{"compound": "BaAgSeF", "space_group": "P4/nmm", "method": "r²SCAN", "formation energy per atom [eV/atom]": -2.28}
{"compound": "ilmenite-type lithium niobate", "system": "Re_Nb, 1 of 8 replaced", "method": "PBEsol", "ΔE_sub [eV]": 5.30}